DFT results

According to RPBE on rescaled rev-vdW-DF2 geometries, interstitial S in the subsurface of Ni/Si-terminated NiSi(111) (axes b < a < c, 1.3 S atoms/nm², most stable site 2.15 to 4.3 Å deep) (remark: the same calculation in rev-vdW-DF2 missed its lab check on pure metals; a host atom moved far off its site; metastable, as a structure with a displaced host atom lies over 1 eV lower) has an absorption energy (S taken from gaseous H2S minus H2, negative if exothermic) of 3.42 eV and an energy relative to S on the surface of 4.34 eV.
According to rev-vdW-DF2, interstitial H in the subsurface of Al/Ni-terminated NiAl(110) (1.4 H atoms/nm², lowest-energy site within 2.15 Å below the surface) (remark: this method missed its lab check on pure metals) has an absorption energy (H taken from gaseous ½ H2, negative if exothermic) of 0.57 eV and an energy relative to H on the surface of 0.91 eV.
According to BEEF-vdW on rescaled rev-vdW-DF2 geometries, interstitial nitrogen in the subsurface region of stepped Ir(211) (1.4 × 10¹⁴ N atoms/cm², most stable position in the 2.15–4.3 Å depth range) (remark: the same calculation in rev-vdW-DF2 missed its lab check on pure metals) has an absorption energy (N taken from gaseous NH3 minus 3/2 H2, negative if exothermic) of 3.60 eV and an energy relative to N on the surface of 3.26 eV.
According to BEEF-vdW on rescaled rev-vdW-DF2 geometries, subsurface interstitial Cl under the Si-terminated tetragonal MoSi2(112) surface (1.2 Cl atoms/nm², most stable site 2.15 to 4.3 Å deep) (remark: the same calculation in rev-vdW-DF2 missed its lab check on pure metals; metastable, as a structure with a displaced host atom lies over 1 eV lower) has an absorption energy (Cl taken from gaseous HCl minus ½ H2, negative if exothermic) of 8.03 eV and an energy relative to Cl on the surface of 9.51 eV.
According to r²SCAN+rVV10 on rescaled rev-vdW-DF2 geometries, interstitial O in the subsurface of Al/Ir-terminated IrAl(110) (2.0 O atoms/nm², lowest-energy site within 2.15 Å below the surface) (remark: the same calculation in rev-vdW-DF2 missed its lab check on pure metals) has an absorption energy (O taken from gaseous H2O minus H2, negative if exothermic) of 3.37 eV and an energy relative to O on the surface of 3.78 eV.
At the rev-vdW-DF2 level, subsurface interstitial P under the Ni-terminated δ-Ni2Si(100) surface (axes b < a < c, 1.9 P atoms/nm², most stable site up to 2.15 Å deep) (remark: this method missed its lab check on pure metals; the clean slab may be magnetic; a host atom moved far off its site) shows an absorption energy (P taken from gaseous PH3 minus 3/2 H2, negative if exothermic) of -0.47 eV.
At the RPBE on rescaled rev-vdW-DF2 geometries level, subsurface F_i in TaSi2(10-12) (Si termination) (1.0 F atoms/nm², lowest-energy site within 2.15 Å below the surface) (remark: the same calculation in rev-vdW-DF2 missed its lab check on pure metals; a host atom moved far off its site) shows an absorption energy (F taken from gaseous HF minus ½ H2, negative if exothermic) of 2.41 eV and an energy relative to F on the surface of 3.43 eV.
According to rev-vdW-DF2, subsurface oxygen occupying an interstitial position in Rh(111) (1.8 × 10¹⁴ O atoms/cm², most stable position in the 2.15–4.3 Å depth range) (remark: this method missed its lab check on pure metals) has an absorption energy (O taken from gaseous H2O minus H2, negative if exothermic) of 3.50 eV and an energy relative to O on the surface of 3.35 eV.